Computed values

Within r2SCAN+rVV10 shifted to the HSE06 gap, C7H2F4N2O [P2_1/c, No. 14] is found to have a long-wavelength index of refraction of 1.72, a high-frequency dielectric constant of 2.95, a 589 nm refractive index of 1.76, a birefringence in the long-wavelength limit of 0.351, a refractive-index anisotropy at 589 nm of 0.392 and an Abbe no. of 24. ZrPt2Al4 [Pnma] was studied in r²SCAN, where its minimum Pt–Al interatomic distance equals 2.49 angstrom and its minimum Zr–Al interatomic distance equals 2.90 angstrom. Within r2SCAN+rVV10, Gd4ReBr4 [P4/ncc] is found to have a ΔEf of -1.35 eV per atom. Sb5O6(PO4) [P2_12_12_1, No. 19] was studied in HSE, where its calculated bandgap equals 4.33 eV. Within r²SCAN, ZnGa3Al4 [Imm2, No. 44] is found to have a Zn 3d PDOS at EF (states/eV/Zn atom) of 0.012, a Ga 4s PDOS at EF (states/eV/Ga atom) of 0.083, a Ga 4p PDOS at EF (states/eV/Ga atom) of 0.30 and an Al 3p PDOS at EF (states/eV/Al atom) of 0.23. Within r²SCAN, MgNiIn3 [P2_1/m, No. 11] is found to have a mean Bader atomic volume of magnesium of 8.6 Å³, a mean Bader atomic volume of nickel of 18.6 Å³ and a mean Bader atomic volume of indium of 25.7 Å³. Within r²SCAN, PrCdTl [P6_3/mmc, No. 194] is found to have an ε1 at 633 nm of 2.9 and an ε2 at 633 nm of 19. HfZr4Zn3 [P4/mmm, No. 123] was studied in r²SCAN, where its C11 equals 158 GPa, its C12 equals 74.2 GPa, its C13 equals 98.0 GPa, its C33 equals 130 GPa, its C44 equals 79.8 GPa and its C66 equals 54.9 GPa. Cs3KCdCl6 [R-3c, No. 167] was studied in r2SCAN + SOC, where its VB spin splitting equals 0.00 meV, its spin-splitting parameter α of the valence band equals 0.00 eV Å, its conduction-band spin splitting Δc equals 0.00 meV and its spin-splitting parameter α of the conduction band equals 0.00 eV Å. Sr3Mg2Cu2Sb4 [P-3m1, No. 164] was studied in r2SCAN+rVV10, where its V/N equals 27.5 A^3/atom. Within r²SCAN, PbY3O6 [R-3, No. 148] is found to have a minimum Pb–O interatomic distance of 2.18 angstrom and a minimum Y–O interatomic distance of 2.20 angstrom. Within r²SCAN, VFeCo2 [P4/mmm, No. 123] is found to have a free-carrier plasma energy without interband screening of 4.79 eV, a lowest principal unscreened plasma frequency of 4.22 eV, a lowest plasmon frequency of 11.97 eV, a LSPR quality factor −ε′/ε″ (λ = 633 nm) of 0.01, a solar absorptance of an opaque sample of 37 % and a light transmittance τv of a 10 nm layer of 10 %. C8H10N4NiO6 [P2_1/c, No. 14] was studied in r2SCAN+rVV10 shifted to the HSE06 gap, where its long-wavelength index of refraction equals 1.68, its high-frequency dielectric constant equals 2.81, its 589 nm refractive index equals 1.70, its birefringence in the long-wavelength limit equals 0.317, its refractive-index anisotropy at 589 nm equals 0.341 and its Abbe no. equals 39. La4CO3 [Cmmm] was studied in r²SCAN, where its reflectance at 450 nm equals 15 %, its reflectance at 550 nm equals 25 %, its reflectance at 633 nm equals 28 % and its reflectance at 650 nm equals 28 %. NiPt9Sn2 [P4/mmm, No. 123] was studied in r²SCAN, where its net spin moment equals 0.19 μB/atom. HoPdGa [Pnma, No. 62] was studied in r²SCAN, where its shear modulus equals 27.3 GPa, its modulus of elasticity equals 75.4 GPa, its ν equals 0.38, its density equals 9.84 g cm⁻³, its bulk modulus B equals 106 GPa and its AU equals 1.4. Ba3Pd3Zn [Cmcm, No. 63] was studied in r²SCAN, where its ε1 at 633 nm equals -0.74 and its ε2 at 633 nm equals 12. CoSbTe3 [Pnma, No. 62] was studied in r2SCAN+rVV10, where its minimum Co–Te interatomic distance equals 2.54 angstrom and its minimum Sb–Te interatomic distance equals 2.86 angstrom. Within r2SCAN+rVV10, C13H20ClN3O2 [P-1, No. 2] is found to have a mean Bader atomic volume of carbon of 8.7 Å³, a mean Bader atomic volume of hydrogen of 5.7 Å³, a mean Bader atomic volume of oxygen of 16.2 Å³, a mean Bader atomic volume of nitrogen of 14.5 Å³ and a mean Bader atomic volume of chlorine of 35.8 Å³. Within r²SCAN, Ba2CrN3 [P-1, No. 2] is found to have a C24 of -2.2 GPa, a C25 of 6.3 GPa, a C26 of 8.6 GPa, a C34 of 15.1 GPa, a C35 of -7.9 GPa and a C36 of 0.9 GPa. Within r²SCAN, Y4Pd3Pt [Pmm2, No. 25] is found to have a perceptual lightness L* of 75, an a* of 1, a b* value of 4 and a CIELAB chroma C* of 4. Within r²SCAN, RbCr2PaO8 [C2/m, No. 12] is found to have a mean Bader atomic volume of rubidium of 27.2 Å³, a mean Bader atomic volume of chromium of 8.1 Å³, a mean Bader atomic volume of protactinium of 16.2 Å³ and a mean Bader atomic volume of oxygen of 18.7 Å³. C16H28N6O16U2 [P-1, No. 2] was studied in r2SCAN+rVV10 shifted to the HSE06 gap, where its index of refraction at 589 nm along a principal axis tilted 10° from b equals 1.69, its refractive index (589 nm, 13° from c) equals 1.74 and its refractive index at 589 nm nearly normal to the bc plane equals 1.80. Within r²SCAN, TlBi2O4Br [P4/mmm, No. 123] is found to have a shear modulus of 21.0 GPa, a modulus of elasticity of 57.4 GPa, a ν of 0.37, a density of 9.08 g cm⁻³, a bulk modulus B of 64.7 GPa and an AU of 12. Within r²SCAN, Y8PdGa2 [C2/m, No. 12] is found to have a mean Bader atomic volume of yttrium of 23.1 Å³, a mean Bader atomic volume of palladium of 39.4 Å³ and a mean Bader atomic volume of gallium of 37.8 Å³. Rb2KSbBr6 [P2_1/c, No. 14] was studied in r2SCAN+rVV10, where its V/N equals 36.5 A^3/atom. Within r²SCAN, Hf2IrSi2 [P4/mbm, No. 127] is found to have a ΔEf of -1.04 eV per atom. Within r²SCAN, CuInHfSe4 [Imma, No. 74] is found to have a ΔE(VB1–VB2) of 0.00 eV. Within r2SCAN+rVV10 shifted to the HSE06 gap, zinc aluminum selenide [Pm, No. 6] is found to have a refractive index nb at 589 nm of 2.48, a 589 nm index of refraction with vibration direction nearly normal to (001) of 2.53 and a principal refractive index at 589 nm (3° from a) of 2.57. Within r²SCAN, YInAl [P-6m2, No. 187] is found to have a mean Bader effective charge QB of Y of 1.44 e, a mean Bader effective charge QB of In of -1.56 e and a mean Bader effective charge QB of Al of 0.12 e. Within r²SCAN, Sc6Zn23Si [Fm-3m] is found to have a Vzz(Sc) of 0.12 ×10²¹ V/m², an EFG asymmetry parameter η at the Sc site of 0.00, an abs(CQ) for Sc of 0.641 MHz, a highest nuclear quadrupole resonance frequency of scandium of 0.137 MHz and a Vzz(Si) of 0.00 ×10²¹ V/m². CsGaNpBr6 [P312, No. 149] was studied in r2SCAN+U, where its Js equals 0.088 T.